With ωB97X-D3(BJ), we obtain for gaseous SnF3(NH2) (name: amidotrifluorotin) a stockholder (Hirshfeld) charge on Sn of 0.88 e, a Hirshfeld atomic charge of each F of -0.28 e and a net Hirshfeld charge on the amido (NH2) group of -0.06 e.
Calculations on the (C_Si–Li_i) defect complex in α-quartz SiO2 (charge -1, C1 symmetry, local vibrational mode: the highest of 3, mainly a stretch of O-C) with r²SCAN (remark: its lab check passed, but had no case like this) yield a harmonic vibrational frequency of 1304 cm^-1, a vibrational frequency in the harmonic approximation with the defect's C labelled as ¹³C rather than ¹²C of 1288 cm^-1 and an ω_harm (¹⁶O→¹⁸O, one O at 1.33 Å from defect C) of 1272 cm^-1.
With r²SCAN+rVV10, we obtain for antipolar orthorhombic Pbca ZrO2 with a barium cation fraction of 3.12% and a compensating oxygen-vacancy concentration of 1.56% of O sites (lattice-matched to the polar phase's (111) plane under -1% biaxial strain, own minimum-energy orientation, cation disorder from a single Zr31BaO63 SQS) a crystal volume per cation-sublattice site of 33.76 Å^3 and a half the trace of the in-plane stress tensor (tensile positive) of -2.3 GPa.
Calculations on MoLu6Sb2 in P-62m (r2SCAN-relaxed structure) with LAK (remark: without dispersion, so weakly bound layers or chains may lie too far apart) yield a (ρ₀λ)_a, constant mean free path of 88.0 ×10⁻¹⁶ Ω m², a ρ₀λ product along c (constant mean free path approximation) of 198 ×10⁻¹⁶ Ω m² and a resistivity-mean free path product ρλ in the constant-λ approximation (from the orientationally averaged conductivity) of 108 ×10⁻¹⁶ Ω m².
With r²SCAN+rVV10, we obtain for a 4-atom gold nucleus on the clean ZrN(100) surface (most stable configuration found, no reaction with the surface) (remark: this method missed its lab check) an E_b = [n E_adatom/slab − E_cluster/slab − (n − 1) E_slab]/n of 0.10 eV, an energy cost of splitting off one atom as an isolated adatom of 0.21 eV, an E_form per atom (vs. bulk metal) of 0.21 eV, a binding energy per atom relative to free atoms (positive = bound) of 3.61 eV and a splitting energy into 2-atom + 2-atom adsorbed clusters of 0.20 eV.
With harmonic transition-state theory on r²SCAN+rVV10//rev-vdW-DF2, we obtain for the reaction SiH3N(C(CH3)(NCH3))(CH3)* → Me-amd* + SiH3* on Sc/Si-terminated ScSi(010) (axes c < a < b) (Me-amd: N,N'-dimethylacetamidinate) (remark: the same calculation in rev-vdW-DF2 missed its lab check on barriers; the program warned about an electronic state; it probably has a faster way to split) a log10 of the backward rate constant in site⁻¹ s⁻¹ at 300 °C and unit coverages of 1.8.
Calculations on an O atom (bonded to 2 In and 2 Zn; 3.96 Å from the defect) at an O vacancy (charge 0; the missing O was bonded to 2 In and 2 Zn; nearest metals In at 1.7 Å, Zn at 2.3 Å, In at 2.5 Å, Zn at 2.6 Å and Zn at 3.1 Å) in amorphous In-Zn mixed oxide with a molar In-to-Zn ratio of 1:3 with r²SCAN (remark: not checked against measurements; a learned potential made the glass; it may ionize in a larger cell; includes a lasting rearrangement of the glass; with the core hole its sign may differ) yield an O 1s binding energy shift in the initial-state approximation, relative to the O mean in the pristine film of -0.09 eV and an initial-state O 1s core-level shift (CLS) from the same atom's binding energy in the pristine structure of -0.17 eV.
With ωB97X-D3(BJ), we obtain for gaseous CoHF⁺ (triplet, cation of: fluorohydridocobalt) a vibrational wavenumber in the harmonic approximation (mode 1 out of 3, lowest first) of 548 cm^-1, a vibrational wavenumber in the harmonic approximation (mode 2 out of 3, lowest first) of 774 cm^-1 and a vibrational wavenumber in the harmonic approximation (mode 3 out of 3, lowest first) of 1572 cm^-1.
Calculations on one N atom captured by the Al monovacancy in Al2Cu in I4/mcm (N coordination: 4 Al, incl. E_f(V_Al) vs. elemental Al, N source: N2 gas) with PBEsol on rescaled r²SCAN geometries (remark: not checked against measurements) yield a dissolution energy neglecting zero-point vibrations of -0.01 eV and a ZPE-corrected solution energy (ZPE from r2SCAN) of 0.02 eV.
Calculations on the Co–Se pair (neutral atoms, isolated) (lowest state found, head-on (180° c.m. scattering), c.m. energies) with scalar-relativistic r²SCAN (remark: not checked against measurements; r2SCAN's free Co atom has a configuration that isn't the lowest in CCSD(T)) yield a classical turning point at 1 eV of 1.618 angstrom, a classical turning point at 3 eV of 1.556 angstrom, a classical turning point at 10 eV of 1.423 angstrom, a classical turning point at 30 eV of 1.235 angstrom and a classical turning point at 100 eV of 0.997 angstrom.
With ωB97M-V//r²SCAN+rVV10, we obtain for AlMe3 adsorbed on AlN(10-10), with one OH on each top Al and one H on each top N (associative (non-dissociative) adsorption at 1.08 nm⁻²) (remark: not checked against measurements; counts from the monomer, though the vapour can be largely dimers; the surface is metastable, as it has a lower form) an adsorption energy E_ads (negative = exothermic) of -1.40 eV.
Calculations on an O atom (bonded to 3 In; 2.88 Å from the defect) at interstitial H (charge -1; as H on metal; nearest metals In at 1.9 Å, In at 2.0 Å, Ga at 3.2 Å, Ga at 3.3 Å and In at 3.3 Å) in amorphous In-Ga-Zn-O (In:Ga:Zn = 2:1:1) with r²SCAN (remark: not checked against measurements; a learned potential made the glass; usually not the lowest form at this charge; without the cell's charged background, about 0.2 eV higher per unit of positive charge; with the core hole its sign may differ) yield an O 1s binding energy shift in the initial-state approximation, relative to the O mean in the pristine film of -0.61 eV and an initial-state O 1s core-level shift (CLS) from the same atom's binding energy in the pristine structure of -0.02 eV.